First-principles data

When the (110) surface of Zr2TiAu (space group P4/mmm) (6.6 Å film) is calculated with r2SCAN+SOC, the density of electronic states g(E) within roughly 0.2 eV on either side of the Fermi level is 1.161 states/eV per atom.
When the (100) surface of RuRh2Pt (space group I4/mmm) (7.6 Å film) is calculated with DFT-PBEsol, the density of electronic states g(E) within roughly 0.2 eV on either side of the Fermi level is 1.694 states/eV per atom.
When Ir4Pt5 (space group I4/mmm) is calculated with r2SCAN+SOC, the density of electronic states g(E) within roughly 0.2 eV on either side of the Fermi level is 1.435 states/eV per atom.
When a Co4Pt3Pd2Ni(110) slab (space group P4/mmm) (3.8 Å film) is calculated with DFT-r2SCAN, the density of electronic states g(E) within roughly 0.2 eV on either side of the Fermi level is 0.948 states/eV per atom, the spin polarization near the Fermi level is -68.27 % and the maximum site-projected spin moment is 2.267 μB.
We ran DFT-PBEsol on Pt8Ge (space group I4/mmm) and found that its density of electronic states g(E) within roughly 0.2 eV on either side of the Fermi level is 1.016 states/eV per atom.
When a SrZrPI(11-20) slab (space group R3m) (4.0 Å film) is calculated with DFT-PBEsol, the density of electronic states g(E) within roughly 0.2 eV on either side of the Fermi level is 1.038 states/eV per atom.
We ran DFT-PBEsol on a ScZrPSe(11-20) slab (space group R3m) (9.2 Å film) and found that its density of electronic states g(E) within roughly 0.2 eV on either side of the Fermi level is 0.597 states/eV per atom.
When a TiNiAl2(11-20) slab (space group P3m1) (8.4 Å film) is calculated with BEEF-vdW, the density of electronic states g(E) within roughly 0.2 eV on either side of the Fermi level is 0.786 states/eV per atom.
We ran DFT-PBEsol on the (001) surface of PtNi2 (space group I41/amd) (5.5 Å film) and found that its density of electronic states g(E) within roughly 0.2 eV on either side of the Fermi level is 1.521 states/eV per atom and its maximum site-projected spin moment is 0.833 μB.
We ran SG4 on HfPtZn (space group Cmcm) and found that its density of electronic states g(E) within roughly 0.2 eV on either side of the Fermi level is 0.402 states/eV per atom.
We ran optB86b-vdW on the (101) surface of Rb2TcCl2Br4 (space group I4/mmm) (17.5 Å film) and found that its density of electronic states g(E) within roughly 0.2 eV on either side of the Fermi level is 1.417 states/eV per atom.
We ran r2SCAN+D3(BJ)-ATM on a Li2CaGe(110) slab (space group Fm-3m) (13.9 Å film) and found that its density of electronic states g(E) within roughly 0.2 eV on either side of the Fermi level is 0.078 states/eV per atom.
When a TiNi2CuAl2(010) slab (space group Amm2) (4.2 Å film) is calculated with DFT-r2SCAN, the density of electronic states g(E) within roughly 0.2 eV on either side of the Fermi level is 0.720 states/eV per atom.
We ran DFT-r2SCAN on a HfPtSi2(010) slab (space group Pmn21) (11.4 Å film) (remark: doubtful) and found that its density of electronic states g(E) within roughly 0.2 eV on either side of the Fermi level is 0.293 states/eV per atom.
We ran BEEF-vdW on a Hf4RhCu(101) slab (space group P4/mmm) (12.2 Å film) and found that its density of electronic states g(E) within roughly 0.2 eV on either side of the Fermi level is 0.806 states/eV per atom.
We ran DFT (LDA) on Au5Ag4Al (space group P4/mmm) and found that its density of electronic states g(E) within roughly 0.2 eV on either side of the Fermi level is 0.267 states/eV per atom.
When a (110) film of TiRuRhZn (about 8 Å thick) is calculated with DFT-HSE06, the density of electronic states g(E) within roughly 0.2 eV on either side of the Fermi level is 0.392 states/eV per atom.
We ran DFT-HSE06 on the (100) surface of PtPd6Au2 (space group C2/m) (16.7 Å film) and found that its density of electronic states g(E) within roughly 0.2 eV on either side of the Fermi level is 0.887 states/eV per atom.
When a hexagonal NbSi2(11-20) slab (8.7 Å film) is calculated with DFT (LDA), the density of electronic states g(E) within roughly 0.2 eV on either side of the Fermi level is 0.354 states/eV per atom.
We ran DFT-r2SCAN on ZrSeTe (space group P21/m) and found that its density of electronic states g(E) within roughly 0.2 eV on either side of the Fermi level is 0.083 states/eV per atom.
When Sr2PdIn2Sn4 (space group I4/mmm) is calculated with DFT-r2SCAN, the density of electronic states g(E) within roughly 0.2 eV on either side of the Fermi level is 0.515 states/eV per atom.
We ran DFT-r2SCAN on MnNi2Ga3 (space group P4/mmm) and found that its density of electronic states g(E) within roughly 0.2 eV on either side of the Fermi level is 0.411 states/eV per atom, its spin polarization near the Fermi level is 1.88 % and its maximum site-projected spin moment is 3.446 μB.
When a (100) film of RhPt2Zn (about 8 Å thick ({110} on the underlying tetragonal axes), with Pd for the outermost Pt) is calculated with DFT-PBEsol, the density of electronic states g(E) within roughly 0.2 eV on either side of the Fermi level is 1.015 states/eV per atom.
When Ti3MoIr (space group Cmcm) is calculated with r2SCAN+SOC, the density of electronic states g(E) within roughly 0.2 eV on either side of the Fermi level is 1.000 states/eV per atom.